Crystal; Space group; Case; Theory; First-shell Sn bond distance (max.) [Å]; ⟨ε_⊥⟩ [%]
monoclinic Pb3Ti2SnO9; Cm, #8; uniaxially strained by -1.5% along [001]; r2SCAN meta-GGA; 2.147; 0.334